Computed values

When the Nb₅TaC₄ (11-2) surface (C2/m) is calculated with r²SCAN+rVV10, the electron work function is 3.98 eV. When the Cr₂W (114) surface (I4/mmm) (spin polarization neglected) is calculated with r2SCAN, the electron work function is 4.11 eV. We ran r2SCAN on the (130) surface of Zr4AlC2 (Cmcm) and found that its electron work function is 3.74 eV. When the Cu₃PdMg₂ (11-26) surface (R-3m) is calculated with r2SCAN, the electron work function is 3.94 eV.